First-principles data

Task: estimate the TASK result for an As-site vacancy near the interface of Al2O3 atop As-terminated In0.5Ga0.5As(001) (interface 1 (Al2O3 on the upper As-terminated (001) face of In0.5Ga0.5As), 6.8 Å into In0.5Ga0.5As, bonded to 2 Ga + 2 In) (remark: one site in one model; one charge is only metastable; the defect moves or rebonds away from this site; not converged with the cell's size; the same calculation in HSE06 missed its lab check).
Answer: thermodynamic charge transition level ε(-1/-3) referenced to the In0.5Ga0.5As valence band maximum 0.84 eV

Task: estimate the HISS result for V_In near the interface of coherently strained In0.5Ga0.5As on InP(001) (distance from interface 1 into In0.5Ga0.5As = 2.2 Å, 4 bonds to As) (remark: one site in one model; a metastable level in HSE06; a nearby site is lower; a lower state of another sort isn't counted; the same calculation in HSE06 missed its lab check).
Answer: thermodynamic charge transition level ε(-2/-3) referenced to the In0.5Ga0.5As valence band maximum 0.69 eV